Computed values

crystal, symmetry, functional, net magnetization [μ_B/atom]
tantalum telluride (Ta2Te), P4/nmm, optB86b-vdW, 0.00
WOBr3, C2, r²SCANh, 0.00
Lu2O2(SO4), I-42m, r²SCAN+rVV10, 0.00
Ge2As2Te, Cc, r²SCAN+D4, 0.00
Cs3H(SH)2, C2/m, r2SCAN, 0.00
intermetallic LaYAu4Tl2, R-3m, r2SCAN, 0.00
intermetallic LiMg2Ir, Fm-3m, LDA, 0.00
lanthanum osmium silicide (LaOsSi), P4/nmm, r2SCAN, 0.00
BiB3S6, P2_1/c, r²SCAN+rVV10, 0.00
zirconium tin fluoride (ZrSn2F8), C2/m, r²SCAN+rVV10, 0.00
intermetallic TlGaBi, P6_3/mmc, r2SCAN, 0.00
lead tin sulfide (PbSnS2), P4/mmm, r²SCAN+rVV10, 0.00
Rb2TeO3, P-3, r2SCAN, 0.00
YAl2SbSe6, Pm, r²SCAN+rVV10, 0.00
Ti4Mo2ZnGe, R3m, r2SCAN, 0.14
intermetallic CaAl, P2_1/m, r2SCAN, 0.00
potassium lithium titanium oxide (K3LiTi2O6), C2/m, HSE06, 0.00
AlGeO(BO3), Pnma, r2SCAN, 0.00
NeHg2SbF6, P2/m, r²SCAN+rVV10, 0.00
BeP2O4F4, C2, r2SCAN, 0.00
silver copper sulfide (AgCuS), Cmme, r2SCAN, 0.00
cesium chloride (CsCl3), R-3m, r2SCAN, 0.00
intermetallic YPaPt4, Cmcm, r2SCAN, 0.00
Sr2As, R-3m, r²SCAN+rVV10, 0.00